First-principles data

r2SCAN+rVV10 run on BaDyCuTe3 (space group Cmcm), (010) facet finished: surface energy = 0.6 J/m2
DFT (r2SCAN) run on PaSc2Fe (space group Pnma), (031) facet finished: surface energy = 1.3 J/m2
DFT (r2SCAN) run on γ-TiCu, (101) facet finished: surface energy = 2.3 J/m2
DFT (r2SCAN) run on Mg5Rh6Ge (space group Immm), (123) surface finished: surface energy = 1.7 J/m2
DFT (r2SCAN) run on YAlC (space group Cmcm), (021) facet finished: surface energy = 1.6 J/m2
DFT (r2SCAN) run on CaAl4 (space group I4/mmm), (112) surface finished: surface energy = 0.7 J/m2
DFT (r2SCAN) run on MgNi2Sn2 (space group P-3m1), (10-10) surface, no spin finished: surface energy = 1.0 J/m2
DFT (r2SCAN) run on Ti2Pt (space group Fd-3m), (110) facet finished: surface energy = 2.2 J/m2